With PET-OMAD-S (machine-learned potential), we obtain for a neutral V_Si center (site 3 of 8) in Sn3Si8C3 [#8] (relative to the pure elements, supercell of 42 atoms) a defect formation energy of -0.2 eV.

Calculations on a neutral V_P center in Sc3P [#62] (Sc-rich environment, 32 atoms per supercell) with PET-MAD-S 1.6 (machine-learned potential) yield a defect formation energy of 0.7 eV.

Calculations on a neutral Ni vacancy in TaNiGa [F-43m] (24-atom cell, from the pure elements) with r²SCAN yield a defect formation energy of 2.9 eV.

With GGA-PBEsol, we obtain for a neutral Zr interstitial in Zr [Fm-3m] (27-atom cell, from the pure elements) a defect formation energy of 4.1 eV.

With r²SCAN, we obtain for a neutral N_i center in Ca2MgCu2 [#164] (relative to the pure elements, supercell of 30 atoms) (remark: doubtful) a defect formation energy of -1.7 eV.

With optB86b-vdW, we obtain for a neutral V_Ni center in Mo7Ni [#229] (Mo-rich environment, 32 atoms per supercell) (remark: doubtful: it includes the strain energy of another functional's geometry) a defect formation energy of 3.1 eV.

Calculations on a neutral V_Se center (next to 2 Cd, 1 Hg and 1 Zn) in Cd3HgZn2Se6 [#8] (relative to the pure elements, supercell of 36 atoms) with r²SCAN+rVV10 (remark: doubtful: it includes the strain energy of another functional's geometry) yield a defect formation energy of 2.1 eV.

Calculations on a neutral V_Te center (site 1 of 8) in Cd3Zn5Te8 [#160] (relative to the pure elements, supercell of 48 atoms) with HSE yield a defect formation energy of 3.3 eV.

Calculations on a neutral Zn_As center (7-fold site) in SrCaZn2As3 [#2] (relative to the pure elements, supercell of 28 atoms) with r²SCAN yield a defect formation energy of 2.7 eV.

With HSE, we obtain for a neutral N vacancy in MgScNO [P4/mmm] (32-atom cell, from the pure elements) (remark: doubtful: it includes the strain energy of another functional's geometry) a defect formation energy of 4.6 eV.

With HSE, we obtain for a neutral In_i center in In3Ga3AlSb7 [#8] (relative to the pure elements, supercell of 42 atoms) (remark: doubtful: it includes the strain energy of another functional's geometry) a defect formation energy of 1.9 eV.

Calculations on a neutral O_i center in YZnAsO [#166] (relative to the pure elements, supercell of 32 atoms) with GGA-PBEsol yield a defect formation energy of -2.1 eV.